Within rVV10, Pt substituting for Sb in Sb2Se2Te [R-3m] (1 in 26) is found to have a ΔE_sub of 0.57 eV.

Carbon replacing nitrogen (CN) in Ga4NAs2Sb [I-4] (site fraction 1/4) was studied in optPBE-vdW (remark: doubtful: it includes the strain energy of another functional's geometry), where its ΔE_sub equals 1.55 eV.

Within DFT-HSE06, sulfur replacing nitrogen (SN) in TiWN [I41md] (site fraction 1/10) is found to have a ΔE_sub of 2.79 eV.

Titanium replacing silicon (TiSi) in ditantalum silicide (Ta2Si) [I4/mcm] (site fraction 1/8) was studied in PET-OMAD-S (machine-learned potential), where its ΔE_sub equals 2.73 eV.

Tellurium replacing phosphorus (TeP) (4-fold site) in MgP2 [Cmce] (site fraction 1/24) was studied in optB86b-vdW (remark: doubtful: it includes the strain energy of another functional's geometry), where its ΔE_sub equals 1.37 eV.

K substituting for Ba in BaCuGe3 [I4mm] (1 in 5) was studied in DFT-HSE06 (remark: doubtful), where its ΔE_sub equals 1.62 eV.

Within vdW-DF3-opt2, Cl substituting for C (site 1 of 2) in graphite (C) [P63/mmc] (1 in 48) (remark: doubtful: the cell's symmetry or starting geometry may have kept it from a lower structure) is found to have a ΔE_sub of 9.70 eV.

Bi substituting for Sb (site 2 of 2) in In4Sb3Se [I-42m] (1 in 12) was studied in MS-PBEl (remark: doubtful: it includes the strain energy of another functional's geometry), where its ΔE_sub equals 0.19 eV.

Si substituting for Ge (3-fold site) in Ca3Pt2Rh2Ge4 [C2/m] (1 in 12) was studied in DFT-PBEsol, where its ΔE_sub equals -0.19 eV.

Within DFT-PBEsol, hafnium replacing zirconium (HfZr) (3-fold site) in 312 MAX phase Zr3C2Sn (site fraction 1/18) is found to have a ΔE_sub of 0.05 eV.

Within DFT-HSE06, chlorine replacing oxygen (ClO) in HfZr3O [R-3m] (site fraction 1/7) is found to have a ΔE_sub of 4.04 eV.

Niobium replacing tungsten (NbW) in WIrO6 [Fm-3m] (site fraction 1/4) was studied in DFT (LDA) (remark: doubtful: it includes the strain energy of another functional's geometry), where its ΔE_sub equals -0.55 eV.

Lead replacing indium (PbIn) (site 3 of 5) in In5Ga2P7 [P1] (site fraction 1/10) was studied in mBEEF (remark: doubtful: it includes the strain energy of another functional's geometry), where its ΔE_sub equals 1.70 eV.

Hydrogen replacing nitrogen (HN) in molybdenum mononitride (MoN) [P3m1] (site fraction 1/18) was studied in MACE-MPA-0 (machine-learned potential), where its ΔE_sub equals 1.40 eV.

Within PET-OMAD-S (machine-learned potential), thallium replacing aluminum (TlAl) in Sr3Al2Ge4 [C2/m] (site fraction 1/6) is found to have a ΔE_sub of 0.84 eV.

Te substituting for As in BaGe2As2 [P42mc] (1 in 16) was studied in optPBE-vdW (remark: doubtful: it includes the strain energy of another functional's geometry), where its ΔE_sub equals 0.22 eV.

Within MACE-MPA-0 (machine-learned potential), palladium replacing antimony (PdSb) (5-fold site) in stibnite (antimony trisulfide) (site fraction 1/16) (remark: doubtful: it includes the strain energy of another functional's geometry) is found to have a ΔE_sub of 0.72 eV.

Within r²SCAN+SOC, lutetium replacing niobium (LuNb) in WC-type niobium nitride [P-6m2] (site fraction 1/18) (remark: doubtful: it includes the strain energy of another functional's geometry) is found to have a ΔE_sub of 0.72 eV.

Scandium replacing hafnium (ScHf) in HfRuGa5 [P4/mmm] (site fraction 1/4) was studied in PET-MAD-S 1.6 (machine-learned potential), where its ΔE_sub equals -0.76 eV.

Aluminum replacing indium (AlIn) in B2 RhIn (site fraction 1/16) was studied in MACE-MPA-0 (machine-learned potential), where its ΔE_sub equals -0.85 eV.

Selenium replacing tellurium (SeTe) (site 1 of 4) in TiMoTe4 [P-3m1] (site fraction 1/24) was studied in vdW-DF2 (remark: doubtful: it includes the strain energy of another functional's geometry), where its ΔE_sub equals -0.83 eV.

Within DFT-HSE06, iron replacing aluminum (FeAl) (site 1 of 3) in In3Al3NP5 [P3m1] (site fraction 1/9) (remark: doubtful: it includes the strain energy of another functional's geometry) is found to have a ΔE_sub of 1.87 eV.

Within DFT-r2SCAN, gold replacing aluminum (AuAl) in magnesium aluminate (MgAl2O4) [Cmcm] (site fraction 1/12) is found to have a ΔE_sub of 10.59 eV.

Molybdenum replacing cobalt (MoCo) in MnCoGe [P63/mmc] (site fraction 1/12) was studied in DFT-r2SCAN (remark: doubtful), where its ΔE_sub equals 1.15 eV.

Within r²SCAN+rVV10, Hf substituting for Ti in Ti2GaN [P63/mmc] (1 in 16) (remark: doubtful: it includes the strain energy of another functional's geometry) is found to have a ΔE_sub of 0.43 eV.

Within DFT-PBEsol, Sn substituting for Nb in Nb3S4 [P63/m] (1 in 12) is found to have a ΔE_sub of 3.64 eV.

Within DFT-HSE06, Si substituting for Au in AuIn2 [Fm-3m] (1 in 8) (remark: doubtful) is found to have a ΔE_sub of 1.64 eV.

Within DFT-PBEsol, hafnium replacing lanthanum (HfLa) in LaScZn2 [P4/mmm] (site fraction 1/8) is found to have a ΔE_sub of 0.87 eV.

Indium replacing vanadium (In_V) in α-TeVO4 [P21/c] (site fraction 1/8) was studied in BEEF-vdW (remark: doubtful: it includes the strain energy of another functional's geometry), where its ΔE_sub equals 2.66 eV.

W substituting for V in VPt7Ge2 [I4/mmm] (1 in 5) was studied in DFT-PBEsol, where its ΔE_sub equals 0.73 eV.

Within optB86b-vdW, Pb substituting for Al (next to 6 Al, 4 Cu and 4 Rh) in RhCu2Al3 [P4/mmm] (1 in 12) (remark: doubtful: it includes the strain energy of another functional's geometry) is found to have a ΔE_sub of 2.74 eV.

Within DFT-HSE06, germanium replacing aluminum (GeAl) in Nb6PtAl [Pm-3] (site fraction 1/4) is found to have a ΔE_sub of -0.29 eV.